rhombohedral In3Al2P4Sb (R3m, #160)
functional: PET-MAD-S 1.6 (machine-learned potential)
bulk modulus K: 64 GPa

hexagonal Ti2VB6 (P6/mmm, #191)
functional: LDA
density of states within about 0.2 eV of the Fermi energy: 0.258 states/eV per atom

tetragonal Zr2Sn (I4/mmm, #139)
functional: LDA
cell volume per atom: 21.2 Å³/atom

rhombohedral LiMn2IO6 (R3, #146)
functional: RPA@r2SCAN
E_f: -1.37 eV per atom

monoclinic Mg2CoZn2Ag (C2/m, #12)
functional: r2SCAN
cell volume per atom: 15.6 Å³/atom

rhombohedral lanthanum orthoferrite, -2.4% biaxial strain parallel to (0001)
functional: PBEsol+DMFT
largest paramagnetic-state d-shell local moment at long times: 4.600 Bohr magnetons
largest instantaneous d-shell magnetic moment: 4.636 Bohr magnetons

trigonal SnHf3CGe3 (P3m1, #156)
functional: HSE06
remark: without LO-TO splitting
highest-frequency Γ mode without LO–TO splitting: 664 cm-1

Al2BP3 (Imm2), +2.25% biaxial strain in the (001) plane, other dimensions held
functional: PBEsol
calculated lowest direct bandgap: 1.081 eV

orthorhombic Ag2CuSn (Imm2, #44)
functional: HSE06
density of states within about 0.2 eV of the Fermi energy: 0.193 states/eV per atom
mean carrier speed at the Fermi energy: 11.54 10⁵ m/s

trigonal Si2TiS3Se3 (P3m1, #156)
functional: rVV10
bulk modulus K: 41 GPa

isokite (CaMgPO4F), under +1.12% shear between [100] and [010]
functional: r2SCAN
remark: without LO-TO splitting
highest-frequency Γ mode without LO–TO splitting: 1067 cm-1

gamma-Ge3N4 (Fd-3m), -2% uniaxial strain along [001]
functional: HSE06
cell volume per atom: 9.7 Å³/atom

RhPdAg4 (Pmmm)
functional: HSE06
longitudinal acoustic velocity (polycrystalline average): 3.941 km s⁻¹
polycrystalline transverse sound velocity: 1.905 km s⁻¹
Θ_D (elastic): 250.4 K

CaCdAgIn (F-43m)
functional: PET-OMAD-S (machine-learned potential)
remark: without LO-TO splitting
highest-frequency Γ mode without LO–TO splitting: 197 cm-1

rhombohedral InAl4P4As (R3m, #160)
functional: AM05
cell volume per atom: 22.1 Å³/atom

rhombohedral LuInSe2 (R-3m, #166)
functional: PBEsol
cell volume per atom: 26.2 Å³/atom